Task: estimate the DFT-r2SCAN result for orthorhombic Ge4 Mn3 Zr2 [Fmmm] (remark: doubtful: it includes the strain energy of another functional's geometry).
Answer: formation energy from the elements -0.41 eV per atom

Task: estimate the r²SCAN+rVV10 result for orthorhombic Co4 Ge3 Si1 V2 [Amm2].
Answer: density of states N(E) averaged over approximately EF ± 0.4 eV 0.851 states/eV per atom, spin polarisation near the Fermi level 2.05 % and maximum local spin moment 2.248 μB

Task: estimate the DFT-PBEsol result for the neutral point defect v_Li (site 5 of 5) in monoclinic lithium hexafluorovanadate(III) (60-atom simulation cell).
Answer: net spin magnetic moment per cell 11 μB and maximum local spin moment 1.526 μB

Q: What does MS-B86bl give for TaPd2 [Fmmm]?
A: The density of states N(E) averaged over approximately EF ± 0.4 eV is 0.486 states/eV per atom.

Q: What does DFT-PBEsol give for a (001) film of SrPtIn (about 14 Å thick (on the ordered crystal's own axes), with Ni for the outermost Pt)?
A: The mean nearest-neighbour distance is 2.732 angstrom, the thickness t measured between outermost atomic centres is 12.57 angstrom and the nearest-neighbour distance from a substitution site to the rest of the slab is 2.446 angstrom.

Q: What does DFT-r2SCAN give for a tetragonal Al2 Co3 Mo1(110) slab [P4/mmm] (9.7 Å thin film)?
A: The calculated bandgap energy is 0.00 eV.

Measurements on InAs (F-43m) find a Young's modulus of 74 GPa. Measurements on InAs (zincblende, F-43m) find a shear modulus of 31.4 GPa (isotropic polycrystal average).
Q: What does GFN1-xTB (tight binding) give for wurtzite indium arsenide?
A: The G_VRH is 13.62 GPa, the isotropic Young's modulus in the Voigt–Reuss–Hill (VRH) scheme is 37.66 GPa, the C11 is 71.33 GPa, the C12 is 46.87 GPa, the C13 is 38.00 GPa and the C33 is 91.07 GPa.

When AgAlS2 (I-42d) is measured, the band gap is 3.13 eV (chalcopyrite).
Task: estimate the DFT-HSE06 result for chalcopyrite silver aluminum sulfide [I-42d].
Answer: calculated largest energy gap near the Fermi level 3.142 eV and calculated HOMO-LUMO gap 3.142 eV

Task: estimate the DFT-r2SCAN result for LiYS2 [R-3m].
Answer: bulk modulus K 51 GPa

Task: estimate the HSE12 result for a hexagonal Co1 Mo1 P2(11-20) slab [P63/mmc] (8.2 Å thin film).
Answer: density of states N(E) averaged over approximately EF ± 0.2 eV 0.327 states/eV per atom

Q: What does DFT-r2SCAN give for a rhombohedral Pd3 Sc2 Sn2(11-20) slab [R3m] (4.5 Å thin film)?
A: The surface energy γ is 1.22 J/m2.

Task: estimate the OFR2 result for Cd6S2SeTe3 [Cm].
Answer: directionally averaged hole effective mass (harmonic mean) 0.205 m0

Task: estimate the DFT-HSE06 result for the (100) surface of orthorhombic LaYO3 [Pnma] (12.1 Å film).
Answer: calculated bandgap energy 4.35 eV

Q: What does DFT-PBEsol give for the (100) surface of Sc4CNO2 [I4/mmm] (4.5 Å film)?
A: The surface energy γ is 1.32 J/m2.

Task: estimate the DFT-PBEsol result for monoclinic Ga4 S6 Se1 Te1 Tl4 [Cm].
Answer: me* 0.21 m0

Q: What does DFT-HSE06 give for a trigonal O1 Sn2 Ti6(0001) slab [P-3m1] (14.2 Å thin film)?
A: The electron work function is 4.33 eV.

Task: estimate the DFT (LDA) result for a neutral Sb vacancy in GaAlNSb [Cc] (40-atom cell, from the pure elements) (remark: doubtful: it includes the strain energy of another functional's geometry).
Answer: formation enthalpy 2.42 eV

Task: estimate the DFT-PBEsol result for a tetragonal Ca1 Ge2 Mn1 Pd1(100) slab [I-4m2] (8.3 Å thin film).
Answer: magnetic moment 0.63 μ_B/atom

Q: What does PBE0 give for CoSb2-type iridium pernitride?
A: The calculated largest energy gap near the Fermi level is 1.906 eV and the calculated HOMO-LUMO gap is 1.906 eV.

Task: estimate the DFT-r2SCAN result for the neutral point defect V_Ti in tetragonal Cu2 Sb1 Ti1 [P4/mmm] (32-atom supercell, referenced to the pure elements).
Answer: formation enthalpy 1.40 eV

Q: What does PET-OMAD-S (machine-learned potential) give for trigonal Ca1 Cu2 Ge2 Y1 [P-3m1]?
A: The G_VRH is 39.74 GPa, the isotropic Young's modulus in the Voigt–Reuss–Hill (VRH) scheme is 100.3 GPa, the C11 is 155.8 GPa, the C12 is 49.71 GPa, the C13 is 50.85 GPa and the C33 is 69.13 GPa.

Task: estimate the DFT-r2SCAN result for the (110) surface of LaCoPdP2 [P4/nmm] (4.1 Å film).
Answer: density of states N(E) averaged over approximately EF ± 0.2 eV 0.457 states/eV per atom

Task: estimate the DFT-r2SCAN result for Zn substituting for Al in BaCaCuAl [R3m] (1 in 7).
Answer: substitutional energy 0.05 eV

Task: estimate the DFT-r2SCAN result for tetragonal Ba2 O1 Sn1 Sr1 [P4/mmm].
Answer: bulk modulus K 42 GPa

Q: What does DFT-PBEsol give for hexagonal Co1 Mo1 Ru2 [P-6m2]?
A: The bulk modulus K is 287 GPa.

Measurements on AlSb (F-43m) find an ionisation energy of 5.2 eV.
Task: estimate the DFT-PBEsol result for a (100)-oriented surface of tetragonal AlSb (aluminum antimonide) [P42/mnm] (15.0 Å thin film).
Answer: IP 5.11 eV

Task: estimate the PBEsol+D3(BJ) result for a neutral Li-on-Se antisite in RbLiSe [P4/nmm] (24-atom cell, from the pure elements) (remark: doubtful: it includes the strain energy of another functional's geometry).
Answer: formation enthalpy 5.45 eV

Task: estimate the SevenNet-l3i5 (machine-learned potential) result for tetragonal Ca5 Pd4 Rh1 [P4/mmm].
Answer: formation energy from the elements -0.62 eV per atom

Q: What does MN12-L give for δ-vanadium nitride?
A: The density of states N(E) averaged over approximately EF ± 0.4 eV is 0.820 states/eV per atom.

Q: What does DFT-HSE06 give for rhombohedral In1 Ni1 O3 [R3c] (remark: doubtful: it includes the strain energy of another functional's geometry)?
A: The formation energy from the elements is -1.24 eV per atom.

Task: estimate the DFT-r2SCAN result for hexagonal Ag3 Ni2 Y3 [P-62m].
Answer: cell volume per atom 20.3 Å^3/atom

Q: What does DFT-PBEsol give for tetragonal Au6 Cu1 In2 [P42/mnm]?
A: The density of states N(E) averaged over approximately EF ± 0.4 eV is 0.243 states/eV per atom.